## ZnBeS2 (#8)
HSE06 with spin-orbit coupling where it matters, averaged at 300 K, over all directions results
avg. m_h* at the HSE06 level: 0.59 mₑ

## ZnBe2S3 (#44)
HSE06 with spin-orbit coupling where it matters, averaged at 300 K, over all directions results
avg. m_h* at the HSE06 level: 0.61 mₑ

## ordered In0.5Al0.5S (#15), carriers: holes
HSE06 with spin-orbit coupling where it matters, averaged at 300 K, over all directions results
avg. m_h* at the HSE06 level: 1.23 mₑ

## ZnBe3Se4 (#121)
HSE06 with spin-orbit coupling where it matters, averaged at 300 K, over all directions results
avg. m_h* at the HSE06 level: 0.62 mₑ